1. [YCl₂(H₂O)₆]⁺ dissolved in water, snub disphenoid, spin singlet: B3LYP-D4/C-PCM with 12 explicit outer waters mean bond length from Y to Cl 2.851 Å, mean bond length from Y to water 2.409 Å, number of hydrogen bonds donated to the outer waters 10, number of hydrogen bonds accepted from the outer waters 7